Calculated properties

With r2SCAN+rVV10, we obtain for GeSn3S7Se in P3m1 a computed direct gap Eg,dir of 0.998 eV. Calculations on Sr2IrPtN2 in Pmmm with MACE-MPA-0 (machine-learned potential) yield a mean atomic volume of 19.0 Å³ per atom. With rev-vdW-DF2, we obtain for Mg2BC2 in I4/mmm a computed Eg of 0.00 eV. Calculations on MoPtNi2 in I-4m2 with EAM (force field) yield an elastic stiffness coefficient c11 of 117.8 GPa, an elastic stiffness coefficient c12 of 191.1 GPa, an elastic stiffness coefficient c13 of 153.5 GPa, an elastic stiffness coefficient c33 of 235.5 GPa and an elastic stiffness coefficient c44 of 75.19 GPa. With DFT (r2SCAN), we obtain for AlCuCa in P-6m2 a mass density of 3.371 g cm⁻³, an average nearest-neighbor distance ⟨dNN⟩ of 2.730 Å, a lattice parameter a of 4.330 Å, a cell length c of 3.962 Å and a minimum nearest-neighbour distance for Cu of 2.500 Å. Calculations on Zn2Au2LaMg in P-3m1 with DFT-PBEsol yield a mean atomic volume of 19.9 Å³ per atom. With optB88-vdW, we obtain for ordered CaGe0.5Si0.5 in Amm2 a formation energy of -0.67 eV per atom. Calculations on ordered In0.5Ga0.5As0.5Sb0.5 in P4mm (+1.5% equibiaxial strain in (001)) with r2SCAN+SOC yield a mean atomic volume of 26.5 Å³ per atom. With DFT (r2SCAN), we obtain for PtAuScMg in P4mm (in the unit cell of MgScIrPt) an electronic DOS in a window of about ±0.2 eV centered on the Fermi energy of 0.387 states/eV per atom, a Fermi velocity averaged over the Fermi surface of 7.863 10⁵ m/s, a ħω_p (directional average) of 6.908 eV, a Drude ħω_p (ab-plane component) of 6.732 eV, an unscreened plasma frequency along c of 7.248 eV and a directionally averaged resistivity–mean free path product of 9.011 10⁻¹⁶ Ω m². Calculations on AlLuCl6 in C2 with GAM (remark: doubtful: it includes the strain energy of another functional's geometry) yield a formation energy of -1.65 eV per atom. Calculations on Ag2LaSrGe2 in P-3m1 with hybrid DFT (HSE06) yield an electronic DOS in a window of about ±0.2 eV centered on the Fermi energy of 0.487 states/eV per atom. Calculations on TiSe2 in P6_3mc (-1.6% equibiaxial strain in (0001)) with rVV10 (remark: without LO-TO splitting) yield a maximum zone-center phonon frequency (no LO-TO splitting) of 301 cm^-1.